Formula	Symmetry	Functional	Remark	Result
Rb₆Si₁₀O₂₃	No. 189	r2SCAN shifted to the HSE06 gap	-	refractive index extrapolated to infinite wavelength 1.51; electronic dielectric constant 2.29; index of refraction n for 589 nm light 1.52; long-wavelength Δn 0.010; Δn(589 nm) 0.010; Abbe value 72
RbCaLaBr₆	No. 163	r2SCAN+rVV10	-	4p orbital population per Rb atom (occupied states) 6.0; Rb 4p-band center vs. VBM (occupied states) -8.68 eV; 5d orbital population per La atom (occupied states) 1.6; 4f orbital population per La atom (occupied states) 0.2; La 4f-band center vs. VBM (occupied states) -0.48 eV; 4p orbital population per Br atom (occupied states) 5.6
Zr₂Te₄O₁₁Cl₂	No. 2	r2SCAN+rVV10	-	E_f -2.0 eV/atom
Ag₂Cd₃Cl₈	No. 12	r2SCAN+rVV10	-	effective mass of electrons along the crystallographic b axis 0.32 m0; effective electron mass at 3° to the c direction 0.33 m0; me* (3° from a*) 0.41 m0
K₃LuSb₂O₆	No. 164	HSE06 hybrid DFT	-	theoretical Eg 3.7 eV
SrLaPd₂Ge₄	No. 38	r2SCAN meta-GGA	-	interband ε2 at 3 eV 10; interband ε2 at 5 eV 7.7
Cu₂Zn₃Al	No. 70	r2SCAN meta-GGA	metallic, and in good metals electrons carry most of the heat	K/G 3.24; longitudinal sound velocity 4.74 km s⁻¹; transverse speed of sound 2.22 km s⁻¹; mean acoustic wave velocity 2.49 km s⁻¹; Debye characteristic temperature 315 K; κ_min 0.92 W/m·K
Co₃U₂O₈	No. 58	r2SCAN+U	-	average Bader volume of Co 9.3 Å^3; average Bader volume of U 15.7 Å^3; average Bader volume of O 12.9 Å^3
Rh₃Zn	No. 65	r2SCAN meta-GGA	-	energy width ΔE of the hyperbolic window 0.00 eV; interband ε2 averaged over 800–2500 nm 70
ordered Mg₀.₅Cd₀.₅Se₀.₅S₀.₅	No. 156	r2SCAN+rVV10	-	E_f -1.1 eV/atom
ErIrGe₂	No. 71	r2SCAN meta-GGA	-	N_5d(EF) of Er in states/(eV·Er atom) 0.37; N_5d(EF) of Ir in states/(eV·Ir atom) 0.30; N_4s(EF) of Ge in states/(eV·Ge atom) 0.021; N_4p(EF) of Ge in states/(eV·Ge atom) 0.18
CuAuAl₂Te₄	No. 31	HSE06 hybrid DFT	-	theoretical Eg 1.4 eV
BaVAsO₆	No. 149	r2SCAN meta-GGA	-	effective mass of holes in the a–b plane 4.8 m0; hole effective mass along [001] 1.3 m0
Ga₂TiO₅	No. 15	r2SCAN meta-GGA	-	modulus of the titanium nuclear quadrupole coupling e²Qq/h 22.0 MHz; highest nuclear quadrupole resonance frequency of titanium 4.35 MHz
Ni₁₅Zn₄Ga	No. 123	r2SCAN meta-GGA	-	nearest-neighbour Ni–Ga distance 2.50 Å; nearest-neighbour spacing d(Ni–Ni) 2.50 Å; nearest-neighbour Ni–Zn distance 2.50 Å
Sc₅In₂	No. 166	r2SCAN meta-GGA	-	V/N 23 Å3/atom
Ba3WO6	P-1	r2SCAN meta-GGA	-	effective electron mass at 22° to the [11̄0] direction 0.70 m0; effective electron mass at 18° to the [110] direction 0.99 m0; effective electron mass at 5° to the c direction 1.6 m0
TbAg₂In	No. 225	r2SCAN meta-GGA	-	nearest-neighbour Ag–In distance 3.01 Å; nearest-neighbour Tb–Ag distance 3.01 Å
Nd₂Tl	No. 194	r2SCAN meta-GGA	-	Tl site magnetic moment without 4f moments -0.04 Bohr magnetons
Cr₅RuRh₆	No. 71	r2SCAN meta-GGA	-	V/N 14 Å3/atom
SrPd2F11	I4/mcm	r2SCAN meta-GGA	-	electronic density of states at the Fermi level N(EF) 0.71 per eV per atom
CuAu6Zn5	Cmmm	r2SCAN meta-GGA	-	K0 139 GPa
CuGa₅	No. 140	r2SCAN meta-GGA	-	abs. cross section per particle volume (small sphere in water, 400–700 nm) 4.6 μm²/μm³; abs. cross section per particle volume (small sphere in water, 700–1350 nm) 1.5 μm²/μm³
Rb₅Pu₃O₁₂	No. 189	r2SCAN+U	-	plasma energy 1.38 eV; rms band velocity at the Fermi level 5.47 ×10⁵ m/s; ρ0λ product 140 ×10⁻¹⁶ Ω m²; smallest intraband plasma frequency 0.01 eV; max. plasma freq. 2.40 eV; ρ × λ (best axis) 46.7 ×10⁻¹⁶ Ω m²